First-principles data

SnSi3Ge4 (P-43m)
functional: GGA-PBEsol
shear modulus (Hill average): 47.92 GPa
Young's modulus (Hill average): 117.6 GPa
energy of mixing from SiGe and SnGe in the F-43m structure: 36.60 meV/atom

W2MoSi6 (Fmmm)
functional: MACE-MPA-0 (machine-learned potential)
shear modulus (Hill average): 192.5 GPa
Young's modulus (Hill average): 472.2 GPa

W3GeSi5 (Fmm2)
functional: SevenNet-l3i5 (machine-learned potential)
shear modulus (Hill average): 97.39 GPa
Young's modulus (Hill average): 254.9 GPa

Co8AsP3 (Pm)
functional: PET-OMat-S (machine-learned potential)
shear modulus (Hill average): 68.53 GPa
Young's modulus (Hill average): 183.6 GPa
highest zone-centre vibration of the computed cell: 455.0 cm⁻¹
energy of mixing from Co2P and Co2As in the Pnma structure: 1.526 meV/atom